Computed values

r2SCAN gives DyPd2Si (space group Pnma, orthorhombic) an average net Bader charge per Dy atom of 1.66 e, an average net Bader charge per Pd atom of -0.86 e and an average net Bader charge per Si atom of 0.06 e.
r2SCAN predicts that Ag3Au2Zn3 (space group Pmmm, orthorhombic) has an average net Bader charge per Ag atom of -0.04 e, an average net Bader charge per Au atom of -0.63 e and an average net Bader charge per Zn atom of 0.46 e.
r2SCAN predicts that RbAsIF3 (space group P-1, triclinic) has an average net Bader charge per Rb atom of 0.91 e, an average net Bader charge per As atom of 1.90 e, an average net Bader charge per I atom of -0.63 e and an average net Bader charge per F atom of -0.73 e.
r2SCAN predicts that CuAgZn2 (space group P4/mmm, tetragonal) has an average net Bader charge per Cu atom of -0.21 e, an average net Bader charge per Ag atom of -0.25 e and an average net Bader charge per Zn atom of 0.23 e.